Calculated properties

Within LAK on r²SCAN geometries, MgZnO2, Pmc2₁ phase, with 6.25% of Zn replaced by Nb (1.3 × 10^21 cm^-3) (ordered alloy, periodically repeated neutral dopants, lattice constants fixed at the undoped r2SCAN values, no SOC) (remark: not checked against measurements) is found to have a projection of the CBM state onto Nb of 1.9 % and a minority-minus-majority spin splitting of the conduction band minimum (CBM) of 0.046 eV.
Within HSE06 on r²SCAN geometries, substitutional Ga on the As site at the As core of a Lomer dislocation in GaAs (gallium arsenide) (space group F-43m) (Burgers vector 1/2⟨110⟩, line along ⟨110⟩, glide plane (001), core structure: 5/7 ring, one defect per 16.0 Å of line) (remark: the same calculation in r2SCAN missed its lab check in Si; may be much too strong, as the cell's other dislocations add to the shear; the crystal between the cell's cores is strongly sheared) is found to have a defect–dislocation interaction energy at defect charge q = 0, with attraction counted as positive of 1.08 eV.
Ru(Al) in AlN (aluminum nitride) (orientation-averaged, defect charge -2, spin moment 3 μB, concentration 1·10²⁰ cm⁻³, neglecting scattering by free electrons and holes) was studied in r²SCAN + T-matrix and Boltzmann transport (remark: this method missed its lab check on dopants that give free carriers; the defect's scattering is probably a little low; leaves out scattering by the defect's spin or reorientation), where its 300 K lattice thermal conductivity with phonon MFPs boundary-limited to 20 nm equals 25.4 W/(m K), its 300 K lattice thermal conductivity with phonon MFPs boundary-limited to 100 nm equals 47.9 W/(m K) and its 300 K lattice thermal conductivity with phonon MFPs boundary-limited to 1000 nm equals 70.3 W/(m K).
Within HSE06 ΔSCF on r²SCAN+rVV10 geometries, a surface O atom (bonded to Si, and to V of the adsorbate; 0.3 Å below the adsorbate-free surface's top heavy atom) beside the adsorbed product of the step O-VO(OiPr)2* + H → O-VO(OiPr)* + iPrOH (earlier: VO(OiPr)3 binds at O-H and loses OiPr as iPrOH) on SiO2(101) (α-cristobalite, single SiOH: 4.9 nm⁻²) (coverage 0.61 × 10¹⁴ cm⁻²) (remark: its lab check passed, but had no case like this; the product may have lower forms) is found to have an O 1s binding energy (referenced to the vacuum level of the adsorbate-free surface, calibrated to one measured line) of 536.46 eV and an EB(O 1s) − EB(substrate O 1s) of -1.49 eV.
Within HSE06-D3(BJ)//r²SCAN+rVV10, the reaction Ca* + F* + HCOOH(g) → Ca(HCOO)* + HF(g) at a top Ca atom (originally bonded to 7 F) on CaF2(111) (1.52 nm^2 surface supercell) (remark: not checked against measurements) is found to have a ΔE of ligand uptake of 0.06 eV.
Within rev-vdW-DF2, an isolated antimony adatom on TiN(111) with NH groups filling all nitrogen sites of the next growth layer (remark: the same calculation in r2SCAN+rVV10 missed its lab check on barriers; it has partly or wholly broken a bond of the surface; an idealized termination) is found to have an activation energy for adatom hopping along the easiest direction of 0.843 eV.
O diffusion along the Σ11 (332)[1-10] symmetric tilt grain boundary in bcc Mo was studied in RPBE (remark: the same calculation in r2SCAN missed its lab check), where its segregation energy from the energetically most favorable site in bulk molybdenum (negative if exothermic) equals -2.38 eV.
V(O)-Sc(Zr) in monoclinic ZrO2 (charge -1, on the O site with 4 Zr at 2.15 to 2.27 Å, atom: Sc with 6 O at 2.05 to 2.30 Å, part of the defect) was studied in HSE06 ΔSCF on r²SCAN geometries (remark: such values missed their lab check, which had only other elements), where its Sc 2p XPS chemical shift vs. Sc on the Zr site (q = -1) equals -0.87 eV.
a single Re adatom on Si(111), with one Cl on each top Si atom was studied in rev-vdW-DF2 (remark: the same calculation in r2SCAN+rVV10 missed its lab check on barriers; it has partly or wholly broken a bond of the surface; assumes that the spin changes freely along the path), where its activation energy for adatom hopping along the easiest direction equals 0.934 eV.
O(N)-Al(Si) in Si2N2O (space group Cmc21) (charge +1, spin 1/2, about C1 symmetry, nucleus: N with 2 Si at 1.70 to 1.71 Å and 1 Al at 1.78 Å, 2.87 Å from the atom with the most spin) was studied in HSE06, where its p contribution to the site's PAW-sphere spin magnetisation equals 0.041 electrons.
Na impurity in Ta2C (tantalum carbide) (space group P-3m1) (rich limits from the elemental reference phases or the onset of spontaneous vacancy formation, neglecting secondary compound phases) was studied in r2SCAN (remark: this method missed its lab check), where its equilibrium activation energy for diffusion by the Ta vacancy mechanism, relative to its most stable site (Ta-rich limit) equals 8.24 eV and its Q (V_Ta mechanism, equilibrium, C-rich, from the most stable site) equals 7.14 eV.
the vapor-phase conversion of AlCl3 to Al(CH3C(O)O)Cl2 by protonolysis with CH3C(O)OH (byproduct HCl) was studied in ωB97X-D3(BJ), where its entropy of activation at 298 K with respect to the free reactants (singlet channel, 1 bar standard state) equals -158.9 J/(mol K) and its ΔE_ZPE (singlet TS minus separated reactants) equals -6.5 kJ/mol.
Within PBEsol on r²SCAN+rVV10 geometries, a free-standing α-PbO2-type (Pbcn) SnO2(100) slab with 2 cation layers (indexed with a = 4.7 Å, b = 5.7 Å, c = 5.2 Å, no adsorbates) (remark: not checked against measurements) is found to have a γ_surf (mean of both faces) of 1.63 J m-2, a relative energy with respect to the bulk rutile phase (P42/mnm) of 1566.7 meV per cation, a relative energy of the corresponding bulk phase (bulk rutile, P42/mnm, taken as zero) of 42.4 meV per cation and an absolute value of the vacuum-level discontinuity across the film of 0.00 eV.
Within harmonic transition-state theory on rev-vdW-DF2, the reaction AlCl3* → AlCl2* + Cl* on Al-terminated RuAl(100) precovered with 2.5 Me-amd per nm² (1.61 nm² cell, Me-amd: N,N'-dimethylacetamidinate) (remark: this method missed its lab check on clean surfaces' barriers; the barrier may be too high, as the path starts above the reactants' lowest state; the saddle has no imaginary mode on a rigid slab; may be too fast, as any rise to the separated fragments isn't counted) is found to have a log10 γ (reaction probability per gas-phase collision with the surface, no blocking by the layer, 300 °C) of 0.0.
La/Mo co-substituted Pca2₁ Hf0.5Zr0.5O2 (La on 12.5% of cation sites, Mo on 6.25% of cation sites) (σ = 0, single SQS configuration, Hf13Zr13La4Mo2O64) was studied in r²SCAN+rVV10 (remark: not checked against measurements), where its computed electronic band gap (counting any defect levels) equals 2.20 eV.
Within vdW-DF2, (1,3-cyclohexadiene)(methylcyclopentadienyl)iridium adsorbed on bare Cu(111) (non-dissociative adsorption, θ = 0.67 nm⁻²) (remark: partly dissociated, with a bond stretched by over 18%) is found to have a shortest bond length between an Ir atom of the adsorbate and an Cu atom of the surface of 2.61 Å.
Within optB88-vdW//rev-vdW-DF2, H* on I-precovered, Al/Rh-terminated RhAl(110) (4.9 I/nm²) (cell cross-section 1.01 nm^2) (remark: the same calculation in rev-vdW-DF2 missed its lab check on clean surfaces) is found to have an energy of formation from H2(g) of -0.27 eV and a change in adsorption energy relative to the clean surface (positive = weaker binding) of 0.16 eV.
a single Cu adatom on Ta(110) with Cr in a quarter of its top layer was studied in transition-state theory on PBEsol (remark: not checked against measurements; the search for paths was incomplete; a saddle lies slightly off the traced path; the added element's arrangement is assumed; the prefactor is assumed, and may be tenfold off), where its kex per path, adatom ↔ surface atom (T = 25 °C) equals 1.7e-07 s⁻¹, its kex per path, adatom ↔ surface atom (T = 100 °C) equals 0.0012 s⁻¹, its kex per path, adatom ↔ surface atom (T = 250 °C) equals 27 s⁻¹ and its kex per path, adatom ↔ surface atom (T = 400 °C) equals 7100 s⁻¹.
Within r2SCAN, Mg on Ga's site next to O on P's site in zinc-blende GaP (space group F-43m) (charge 0, C3v symmetry) (remark: the cell may be too small) is found to have a length of the Mg–O bond at the defect center in a supercell of 64 lattice sites with single-k-point sampling of 2.090 Å and a net integrated spin magnetization of 0 μ_B.
Within r²SCAN+rVV10, the removal of one surface atom as InCl3(g) on In0.5Ga0.5As(110) surface carrying 4.1 adsorbed chlorine atoms per nm², with no adsorbates beforehand (1.46 nm^2 surface supercell) (remark: not checked against measurements; a rebuilt layer, which a real surface needn't reach; an upper bound; the alloy is an ordered stand-in) is found to have an energy of removal at the most favourable site found, using surface ligands where any are needed of 3.04 eV.
Within r²SCAN+rVV10, a cluster of 5 platinum atoms on hydroxylated monoclinic HfO2(-111) with terminal and bridging OH densities of 2.3 and 2.3 per nm² (lowest-energy 2D structure, lying flat) (remark: the flat form isn't level) is found to have a d_min(Pt-Pt) in the cluster of 2.46 Å, a d_min(O_surf) of 2.05 Å, an overall charge state of the cluster from Bader charge analysis of -0.20 e, a cluster-projected net spin moment, Hirshfeld scheme of 1.9 μ_B and an energy to detach the cluster from the support with its shape held frozen (positive if bound) of 7.02 eV.
Within LAK ΔSCF on r²SCAN geometries, an In atom (neighbours O at 2.04, 2.09, 2.14, 2.16 and 2.29 Å; nearest metal In at 3.07 Å; 2.15 Å from the defect) at an O vacancy (charge +2; the missing O was bonded to 3 In; nearest metals In at 2.1 Å, In at 2.3 Å, In at 2.4 Å, In at 3.0 Å and In at 3.2 Å) in amorphous oxide with a metal composition of In:Ga:Zn = 5:1:6 (remark: not checked against measurements; a learned potential made the glass; without the cell's charged background, about 0.2 eV higher per unit of positive charge) is found to have an In 3d binding energy relative to the average for indium in the defect-free film of 0.18 eV.
Within LAK with a full core hole on r²SCAN geometries, an O atom (neighbours Zn at 1.91 Å (which has 4 O), In at 2.04 Å (4 O), In at 2.11 Å (5 O); 2.33 Å from the defect) at an O vacancy (charge 0; the missing O was bonded to 2 In and 2 Zn; nearest metals Zn at 1.5 Å, In at 1.9 Å, In at 2.3 Å, Zn at 2.3 Å and Zn at 3.5 Å) in amorphous oxide with a metal composition of In:Ga:Zn = 3:1:1 (remark: such values missed their lab check; a learned potential made the glass; it may ionize in a larger cell) is found to have a defect-induced shift of the same atom's O K-edge onset of -0.25 eV and a change in oxygen K-edge X-ray absorption centroid energy from that of the same atom without the defect of -0.08 eV.
Within PBE0-D3(BJ)/SMD//B3LYP-D4, the reaction of the H2PO4⁻ anion with Sn(OH)3–OSn(OH)3 (model compound for SnO2) that cleaves the Sn–O linkage in water (3 additional explicit water molecules, 1 M etchant, pathway in which the metal first binds the incoming group) (remark: this method missed its lab check; includes the metal's uptake of water; the metal may hold too few waters; forms with a further bridge, which can be much lower, were left out) is found to have a G(reactant complex) − G(separated reactants) at 25 °C of -81.9 kJ/mol, a Gibbs free energy of the first transition state (Sn-O bond formation) relative to the separated reactants at 25 °C of -71.8 kJ/mol, a Gibbs free energy of the intermediate (bond intact, new non-water ligand on the metal) relative to the separated reactants at 25 °C of -107.3 kJ/mol and a Gibbs free energy change from the separated reactants to the product complex at 25 °C of -75.5 kJ/mol.
V(Zr)-N(i) in Al-Zr compound Al3Zr (space group Pm-3m) was studied in PBEsol (remark: not checked against measurements), where its formation energy above that of the most favorable N site, at the Al-rich extreme where the formation energy of a native defect falls to zero equals 0.00 eV, its formation energy above that of the most favorable N site, at the Zr-rich extreme where the formation energy of a native defect falls to zero equals 1.05 eV and its E_f − E_f,min for N sites at mid-range chemical potentials equals 0.37 eV.
A Zn atom (bonded to 4 O at 1.94 to 2.06 Å) (the lower in coupling of 2 such) in amorphous Ga-Zn oxide (Ga:Zn = 1:5) (defect-free, quenched sample 4) was studied in r2SCAN (remark: such values missed their lab check; a learned potential made the glass; the sign means little, as η is near 1), where its C_Q(⁶⁷Zn) equals -17.1 MHz and its asymmetry ηQ of the quadrupole coupling tensor equals 0.91.
The etch step (*Ge)GeHCl2 → *GeH + GeCl2(g) (GeCl2 leaving) on Ge(111) with a monolayer of H (one on each outermost Ge atom) (supercell cross-section 1.25 nm²) was studied in transition-state theory on HSE06-D3(BJ)//r²SCAN+rVV10 (remark: r2SCAN+rVV10 missed its lab check on barriers), where its base-10 logarithm of the rate constant k (s⁻¹) for crossing the activation barrier at 25 °C equals -15.7, its base-10 logarithm of the rate constant k (s⁻¹) for crossing the activation barrier at 250 °C equals -3.4 and its base-10 logarithm of the rate constant k (s⁻¹) for crossing the activation barrier at 600 °C equals 3.1.
the gas-phase protolysis NbClF4 + HCl → NbCl2F3 + HF was studied in transition-state theory with Eckart tunneling on r²SCAN-D4//ωB97X-D3(BJ) (remark: the same calculation in ωB97M-V missed its lab check on rates), where its log10 of the high-pressure-limit rate constant (cm³ molecule⁻¹ s⁻¹) at 100 °C equals -16.1, its log10 of the high-pressure-limit rate constant (cm³ molecule⁻¹ s⁻¹) at 200 °C equals -15.5, its log10 of the high-pressure-limit rate constant (cm³ molecule⁻¹ s⁻¹) at 300 °C equals -15.1 and its log10 of the high-pressure-limit rate constant (cm³ molecule⁻¹ s⁻¹) at 400 °C equals -14.8.
Within optB88-vdW//rev-vdW-DF2, the elementary step C2* → 2C* on silicon-terminated Mo5Si3(110) (remark: not checked against measurements) is found to have a reaction energy at infinite separation of the adsorbed species of 0.00 eV.
An O atom (bonded to 3 In and 1 Zn; 3.99 Å from the defect) at an O vacancy (charge 0; the missing O was bonded to 4 In; nearest metals In at 1.7 Å, In at 2.1 Å, In at 2.1 Å, In at 2.3 Å and Ga at 3.3 Å) in amorphous In-Ga-Zn oxide (In:Ga:Zn = 3:2:1) was studied in r2SCAN (remark: such values missed their lab check; a learned potential made the glass), where its ¹⁷O C_Q equals 2.74 MHz and its asymmetry ηQ of the quadrupole coupling tensor equals 0.51.
interstitial oxygen beneath the stepped Rh(211) surface (O in its lowest-energy position at 2.15–4.3 Å depth, 1.4 atoms nm⁻²) was studied in rev-vdW-DF2, where its largest atomic displacement in the host lattice equals 0.32 Å and its host deformation energy equals 1.73 eV.
the third intermediate in the aqueous cleavage of the Si-Si bond of SiF3-SiF3 (a cluster model of silicon) by OH⁻ (3 further explicit waters, etchant at 1 mol/L, associative path; at this point: with the bond broken and a new group on the center) was studied in B3LYP-D4/C-PCM, where its Si-Si bond distance (bond to the leaving group) equals 5.453 Å.